Calculated properties

Ta2Nb9 (C2/m, monoclinic) was studied in GGA-PBEsol, where its compression modulus equals 187 GPa.